Computed values

Calculations on Ag₂Al₂Te₃Se (C2) with r²SCAN+rVV10 and r²SCAN (remark: signs depend on the cell's orientation) yield a piezoelectric constant d34 of 4.9 pC/N and a piezoelectric constant d36 of 4.8 pC/N.
Calculations on SbO(AsO₄) (P2₁2₁2₁) (T = 600 K) with r²SCAN yield a phonon frequency below which 50% of the heat is carried of 55 cm^-1 and a phonon frequency below which 90% of the heat is carried of 140 cm^-1.
Calculations on Ba₃Se₂S (C2/c) (T = 600 K) with r²SCAN+rVV10 yield a 50% thermal conductivity accumulation frequency at 100 nm grain size of 50 cm^-1 and a 90% thermal conductivity accumulation frequency at 100 nm grain size of 90 cm^-1.
Calculations on Mg₂Al₄Si₅O₁₈ (Cccm) with r²SCAN yield a highest polar LO phonon frequency of 1240 cm^-1.
With r²SCAN+U, we obtain for PdF2-type CoF₂ (T = 600 K) a κ_lat of 3.0 W/(m·K), a lattice thermal conductivity without isotope scattering of 3.0 W/(m·K), a κ_L at 100 nm grain size of 2.7 W/(m·K), a thermal diffusivity due to phonons of 0.80 mm²/s, a volumetric heat capacity at constant volume of 3.70 MJ/(m³ K) and a heat-capacity-weighted mean anharmonic linewidth relative to frequency (%) of 6.9.
Calculations on RbCr₃S₃ (P6₃/m) with r²SCAN (remark: without LO-TO splitting) yield a maximum zone-center phonon frequency (no LO-TO splitting) of 340 cm^-1.
With r²SCAN+rVV10, we obtain for RbAuCl₄ (C2/c) a 1D u_rms(Rb) at 298 K of 0.183 Å, a 1D u_rms(Au) at 298 K of 0.149 Å and a 1D u_rms(Cl) at 298 K of 0.182 Å.
Calculations on holes in Ag2InGaSe4 (I-4) with r²SCAN + spin-orbit coupling (remark: The undoped crystal's own electrons and holes change the coefficient by 10 μV/K or more up to 10¹⁸ per cm³ at 600 K and up to 10¹⁹ at 900 K, and the second set's often at heavier doping and lower temperature too. Those values, of which some even have their sign reversed, hang on the gap, and on giving electrons and holes the same relaxation time. r2SCAN usually makes a gap too narrow. HSE06 gives these bands a gap of 1.15 eV) yield a peak thermoelectric power factor per relaxation time at 300 K of 9.0 ×10¹⁰ W/(m K² s), a peak thermoelectric power factor per relaxation time at 600 K of 27 ×10¹⁰ W/(m K² s) and a peak thermoelectric power factor per relaxation time at 900 K of 43 ×10¹⁰ W/(m K² s).